{"compound": "unpassivated, adsorbate-free Ge(001) surface, 2×1", "system": "reaction Si2H6(g) → Si2H5* + H* (dissociative adsorption) at neighbouring atoms of two dimers in one row (bare Ge and bare Ge), 2.56 nm² supercell", "method": "r²SCAN+rVV10", "d(Si–Ge) at the TS (bond formed) [Å]": 2.73, "d(H–Ge) at the TS (bond formed) [Å]": 1.80, "transition-state interatomic distance of the Si–H bond broken in the reaction [Å]": 1.75, "lower bound on the imaginary frequency of the transition state [1/cm]": 231}